DFT results

According to ωB97M-V/SMD//B3LYP-D4 with no outer waters, aqueous [Sn(H2O)6]⁴⁺ (octahedral, singlet) has a Sn–OH₂ bond order (Wiberg) of 0.45.